r2SCAN gives SrInAlTe4 in P4/nbm a lowest ω_opt(Γ) (< 0 if imaginary) of 43.13 cm^-1, an orientation-averaged phonon thermal conductivity at room temperature of 1.544 W/(m K), a 300 K lattice thermal conductivity (LTC) transverse to the c axis of 1.136 W/(m K), a phonon thermal conductivity along the c-axis at room temperature of 2.362 W/(m K) and a directionally averaged lattice thermal conductivity at room temperature without isotope scattering of 1.559 W/(m K).
WC gives RbMgCl3 in Pm-3m (-0.5% biaxial strain in the (110) plane) a lowest ω_opt(Γ) (< 0 if imaginary) of 58.30 cm^-1.